DFT results

In₇AsP₆ (R3, #146)
functional: r2SCAN+rVV10
shear modulus G: 33 GPa
E: 86 GPa